Simulation summary

Formula	System	Functional	Remark	Result
GaN(10-10), with one OH on each top Ga and one H on each top N, after adsorbing 8.1 HF per nm²	0.99 nm² cell	r²SCAN+rVV10	a rebuilt layer, which a real surface needn't reach	mean Bader charge of added F bonded to 1 Ga -0.79 e; d(F-Ga), mean for added F bonded to 1 Ga 1.857 angstrom
initially clean MgO(100) after S-for-O substitution at 5.7 nm⁻²	1.41 nm² surface cell	r²SCAN+rVV10	a rebuilt layer, which a real surface needn't reach	mean Bader charge of added S bonded to 4 Mg -1.66 e; d(S-Mg), mean for added S bonded to 4 Mg 2.438 angstrom
(10-10) surface of AlN, capped with one OH per top-layer Al and one H per top-layer N, in which 6.5 OH per nm² have been replaced by Br	0.93 nm² surface cell	r²SCAN+rVV10	the starting surface has a lower form	mean Bader charge of added Br bonded to 1 Al -0.79 e; d(Br-Al), mean for added Br bonded to 1 Al 2.292 angstrom
hydroxylated monoclinic ZrO2(001) with 7.5×10¹⁴ bridging OH/cm², after adsorbing 7.5×10¹⁴ HF/cm²	1.07 nm² surface cell	r²SCAN+rVV10	a rebuilt layer, which a real surface needn't reach	mean Bader charge of added F bonded to 1 Zr -0.77 e; d(F-Zr), mean for added F bonded to 1 Zr 2.058 angstrom